According to HSE06, Ge on Si's site next to interstitial Si in diamond cubic Si in Fd-3m (charge -1, spin 1/2, about Cs symmetry, nucleus: Si with 4 Si at 2.33 to 2.35 Å, 3.99 Å from the atom with the most spin, mean of 2 alike) (remark: probably depends on the cell's size; sensitive to the k-mesh) has a ∫(ρ↑ − ρ↓) dV over the atom's Voronoi cell of 0.009 electrons, a s-orbital spin population in the atom's PAW sphere of 0.004 electrons and a p-orbital spin population in the atom's PAW sphere of 0.001 electrons.